Calculated properties

## aqueous In(OH)F(H2O)-NHIn(OH)2(H2O) + HF2⁻ reaction (In–N cleavage, InN cluster model), 1 M etchant, 3 more waters treated explicitly, bond from the metal to the incoming group forms first
ωB97M-V/SMD//B3LYP-D4 results
remark: this method missed its lab check; includes the metal's uptake of water; the metal may hold too few waters; forms with a further bridge, which can be much lower, were left out
Gibbs energy of the reactant complex relative to the separated reactants (25 °C): -50.9 kJ/mol
Gibbs energy of the first transition state relative to the separated reactants (In-F forms and In-O breaks, 25 °C): -29.0 kJ/mol

## Co (space group P63/mmc), F trapped at a vacancy, ferromagnetic, F next to 9 Co
RPBE results
remark: rough, from a coarse k-mesh
relaxation volume: 2.8 Å³

## the aqueous cleavage of the Hf-O bond of HfF3-OHf(OH)3 (a cluster model of HfO2) by HF with H3O⁺, 3 further explicit waters, etchant at 1 mol/L, its parts already together, a path on which the metal first binds the new group
ωB97M-V/SMD//B3LYP-D4 results
remark: this method missed its lab check; a structure keeps a stray imaginary mode; includes the metal's uptake of water; the metal may hold too few waters; forms with a further bridge, which can be much lower, were left out
Gibbs energy of the reactant complex relative to the separated reactants (25 °C): -167.1 kJ/mol

## Dy<sub>2</sub>O<sub>3</sub> (space group Ia-3), nickel at the dysprosium position, site 8a, first coordination shell 6 × O, average site–O distance 2.28 Å
HSE results
remark: this method missed its lab check on levels
emission width at 300 K (electron capture at charge 0): 0.77 eV